Simulation summary

## polar o-phase (Pca21) HfO2 (111) film with 5 layers of metal ions and vacuum on both sides, polar axis c, with 4 × (O replaced by 2 F) on each face per 45 Å² cell
r2SCAN+rVV10 results
remark: not checked against measurements; includes the effect of the field from its faces' net charge
surface excess stress per side of the slab, parallel to the 7.11 Å cell axis (negative if compressive): -0.46 N/m
excess stress per surface transverse to the 7.11 Å cell edge (positive values tensile): 0.23 N/m
magnitude of the excess shear force per unit length per face along the 7.11 Å cell edge: 0.29 N/m

## (101)-oriented alpha-cristobalite SiO2 with 4.9 Q3 Si-OH surface sites per nm², band of the symmetric Si-C stretch of CH3 bonded to Si (mixed with the symmetric Si-O stretch of O bonded to two Si; motion of the slab's own bonds; one mode per cell) at the reacting site after the step O-H* + SiMe3Cl → O-SiMe2Cl* + CH4, 1.6 nm² cell
rev-vdW-DF2 results
remark: not checked against measurements; the product may have lower forms; less sure, as it couples to atoms that were held
absolute IR intensity A per cell (E-field perpendicular to the surface): 2.0 km/mol